DFT results

rock-salt magnesium sulphide, lithium dopant on a magnesium site (LiMg) by r2SCAN with HSE06 band edges (remark: further charges may be stable) => zero-phonon line energy E_ZPL for capture of an electron by the defect with charge 0 3.28 eV
Mn4OF6 (P42/nmc), (100) surface, ending in Mn2OF2 over 2 F and, on the other side, ending in 2 F over 2 Mn by r2SCAN+U => avg. surface energy γ_s 0.71 J/m^2, average tensile surface stress (τ_11 + τ_22)/2 0.6 N/m
Ag3SbF12 (P-1), (001) surface, ending in half a plane of F over F and F, from the bulk band edges by HSE06 => ionisation energy 8.69 eV
Co2AlSi2 (P-3m1), dilute P solute by r2SCAN (remark: it replaces Al) => solution enthalpy at the solid solubility limit 1.22 eV, volume change of the host lattice -2.5 Å³ per solute atom
Cu2HfSe3 (C2/m), fluorine dopant on a selenium site (FSe), 4i, frac. coords. 0.42 0 0.65, growth conditions minimizing the defect's E_form by r2SCAN with HSE06 band edges => formation energy (E_F = E_g/2) 1.63 eV
zinc-blende CdSe (F-43m), (110) surface, ending in CdSe over CdSe, from the bulk band edges by r2SCAN+rVV10 => electron affinity χ 4.95 eV [expt.: CdSe (P63mc): electron affinity = 4.95 eV (approximate value)]
barium magnesium carbonate (R-3), oxygen vacancy (VO) by r2SCAN with HSE06 band edges => number of singly occupied orbitals in the +2 charge state 0.00, number of singly occupied orbitals in the +1 charge state 1, number of singly occupied orbitals in the 0 charge state 0.00, number of singly occupied orbitals in the -1 charge state 1
beta-gallia (C2/m), indium dopant on a gallium site (InGa) by HSE06 => spin magnetic moment in the 0 charge state 0 μ_B
CsSCN (Pnma), (100) surface, ending in S over CsC, from the bulk band edges by HSE06 => electron affinity χ 0.83 eV
Ti2O3 (Immm), (011) surface, ending in O over Ti, O and Ti by r2SCAN+U => calculated E_g,surf 0.71 eV
Ba2Ni2Ge (R-3m), (0001) surface, ending in Ba over Ni by r2SCAN+rVV10 => E_surf 0.41 J/m^2
sillenite bismuth silicon oxide, lead dopant on a bismuth site (PbBi) by r2SCAN with HSE06 band edges (remark: further charges may be stable) => charge-state transition level (+1/-1) referenced to the VBM 0.89 eV, charge-state transition level (+1/-1) under the CBM 2.72 eV